When Ti(NMe2)4 adsorbed on Si(111), with one H on each top Si atom (adsorbed as the whole molecule, 0.87 per square nanometre) is calculated with r2SCAN+rVV10, the net Bader charge on the adsorbate is -0.01 e and the vacuum level shift on adsorption is -0.20 eV. We ran rev-vdW-DF2 on Mo(PF3)4 on the Si-terminated (110) surface of Mo3Si and found that its net Bader charge on the adsorbate is -0.34 e, its work function change on adsorption (one adsorbate per 2.03 nm²) is 0.46 eV and its highest harmonic wavenumber of the adsorbate is 848 cm-1. We ran rev-vdW-DF2 on the ring species cyclo[C(CHCH2)CCHCHCH] adsorbed on Si-terminated IrSi(011), axes ordered b < a < c and found that its net Bader charge on the adsorbate is -1.41 e, its work function change on adsorption (one adsorbate per 1.57 nm²) is -0.40 eV and its highest harmonic wavenumber of the adsorbate is 3119 cm-1. When CH3CHOH on W(110) is calculated with rev-vdW-DF2, the net Bader charge on the adsorbate is -0.51 e, the work function change on adsorption (one adsorbate per 1.14 nm²) is -0.62 eV and the highest harmonic wavenumber of the adsorbate is 3533 cm-1. When iPrOH adsorbed on Si0.5Ge0.5(100), with OH on each dimer's Si and H on its Ge, on alternate sides of the row (adsorbed as the whole molecule, 0.82 per square nanometre) is calculated with r2SCAN+rVV10 (remark: one random arrangement of the alloy), the net Bader charge on the adsorbate is 0.01 e and the vacuum level shift on adsorption is -0.19 eV. When EtOH adsorbed on fluorinated rutile TiO2(110), with 5.2 terminal F and 5.2 bridging F per nm² (adsorbed as the whole molecule, 0.87 per square nanometre) is calculated with r2SCAN+rVV10 (remark: the surface is metastable, as it has a lower form), the net Bader charge on the adsorbate is 0.17 e and the vacuum level shift on adsorption is -0.94 eV. We ran r2SCAN+rVV10 on NEt3 adsorbed on TiN(111), with a full layer of O in the places of the next N (adsorbed as the whole molecule, 1.08 per square nanometre) (remark: an idealized termination; a bond of the surface opens) and found that its net Bader charge on the adsorbate is 0.18 e and its work function change on adsorption is -2.63 eV. We ran rev-vdW-DF2 on H2 adsorbed on Al-terminated θ-CuAl2(001) precovered with 4.8 N(CH3)2 per nm² (1.46 nm² cell) (remark: the surface itself rearranges; the search may have missed a lower arrangement of the layer) and found that its net Bader charge on the adsorbate is 0.00 e, its work function change on adsorption is -0.01 eV and its highest harmonic wavenumber of the adsorbate is 4278 cm-1. We ran r2SCAN+rVV10 on MeCHO adsorbed on bare α-MoO3(010) (adsorbed as the whole molecule, 0.77 per square nanometre) (remark: at best metastable, as a reacted form is lower in r2SCAN+rVV10) and found that its net Bader charge on the adsorbate is 0.04 e and its vacuum level shift on adsorption is -0.83 eV. When CH3 adsorbed on bare Cu(111) (coverage 1.14 per nm², intact) is calculated with r2SCAN+rVV10, the net Bader charge on the adsorbate is -0.34 e, the work function change on adsorption is -0.39 eV and the magnitude of the adsorbate's Hirshfeld spin moment is 0.00 μB. When TiCl4 adsorbed on bare 4H-SiC(11-20) (adsorbed as the whole molecule, 0.93 per square nanometre) is calculated with r2SCAN+rVV10, the net Bader charge on the adsorbate is -0.54 e and the vacuum level shift on adsorption is -0.06 eV. When hexafluorobutadiene adsorbed on amorphous Si3N4 with 4.3 NH2 and 4.3 NH per nm² (adsorbed as the whole molecule, 0.86 per square nanometre) is calculated with r2SCAN+rVV10 (remark: one small patch, and a learned potential made the glass; the surface is metastable, as it has a lower form; at best metastable, as a reacted form is lower in r2SCAN+rVV10), the net Bader charge on the adsorbate is -0.05 e and the vacuum level shift on adsorption is 0.02 eV. We ran r2SCAN+rVV10 on the HCl adsorption complex on clean Rh(111) (adsorbed as the whole molecule, 1.01 per square nanometre) (remark: at best metastable, as a reacted form is lower in r2SCAN+rVV10) and found that its net Bader charge on the adsorbate is 0.06 e and its work function change on adsorption is -0.46 eV. When CHCCHC on Ru(10-11) is calculated with rev-vdW-DF2, the net Bader charge on the adsorbate is -1.02 e, the work function change on adsorption (one adsorbate per 0.93 nm²) is -0.41 eV and the highest harmonic wavenumber of the adsorbate is 3054 cm-1. We ran r2SCAN+rVV10 on octafluorocyclobutane adsorbed on fluorinated monoclinic HfO2(-111), with 18.3 F per nm² (coverage 0.76 per nm², intact) (remark: the surface is metastable, as it has a lower form) and found that its net Bader charge on the adsorbate is 0.00 e and its vacuum level shift on adsorption is -0.18 eV. When Al(CH3)2Cl2/IrAl(110) with mixed Al/Ir termination is calculated with rev-vdW-DF2 (remark: some starts fell apart, so it may be short-lived), the net Bader charge on the adsorbate is -0.24 e, the work function change on adsorption (one adsorbate per 1.02 nm²) is -0.29 eV and the highest harmonic wavenumber of the adsorbate is 3018 cm-1. When SiH2Cl coadsorbed with a pre-existing Cp adlayer (1.9 per nm²) on Ni/Si-terminated NiSi(111) (supercell area of 1.54 nm²) is calculated with rev-vdW-DF2, the net Bader charge on the adsorbate is -0.21 e, the work function change on adsorption is 0.39 eV and the highest harmonic wavenumber of the adsorbate is 2134 cm-1. We ran rev-vdW-DF2 on IrF adsorbed on Ir(211) with a precoverage of 7.3 CO nm⁻² (supercell area of 1.09 nm²) (remark: the layer rearranges into a higher form than its reference, and a lower one may exist; the layer has a lower arrangement that the search missed) and found that its net Bader charge on the adsorbate is -0.15 e, its work function change on adsorption is 0.16 eV and its highest harmonic wavenumber of the adsorbate is 598 cm-1. We ran r2SCAN+rVV10 on EtCOOH adsorbed on hydroxylated α-Al2O3(0001), with 15.3 bridging OH per nm² (adsorbed as the whole molecule, 0.73 per square nanometre) and found that its net Bader charge on the adsorbate is -0.06 e and its vacuum level shift on adsorption is 0.00 eV. When EtSH adsorbed on a free monolayer of h-BN (adsorbed as the whole molecule, 0.74 per square nanometre) is calculated with r2SCAN+rVV10, the net Bader charge on the adsorbate is -0.01 e and the vacuum level shift on adsorption is 0.18 eV. When SiCH2CHCH2 adsorbed on Co/Si-terminated CoSi(100) is calculated with rev-vdW-DF2, the net Bader charge on the adsorbate is 0.07 e, the work function change on adsorption (one adsorbate per 1.17 nm²) is -0.42 eV and the highest harmonic wavenumber of the adsorbate is 3083 cm-1. We ran r2SCAN+rVV10 on Si2H6 on freestanding 1L-MoS2 (adsorbed as the whole molecule, 0.72 per square nanometre) (remark: some Bader basins are ill defined) and found that its net Bader charge on the adsorbate is 0.00 e. When CH2N adsorbed on Si-terminated TaSi2(10-12) is calculated with rev-vdW-DF2 (remark: the surface itself rearranges), the net Bader charge on the adsorbate is -1.39 e, the work function change on adsorption (one adsorbate per 1.53 nm²) is -0.21 eV and the highest harmonic wavenumber of the adsorbate is 3050 cm-1. When AlMe3 adsorbed on AlN(0001), with three F for every four top Al atoms (adsorbed as the whole molecule, 1.00 per square nanometre) is calculated with r2SCAN+rVV10 (remark: the slab has an unscreened polarization field; a bond of the surface opens), the net Bader charge on the adsorbate is 0.18 e and the vacuum level shift on adsorption is 0.26 eV.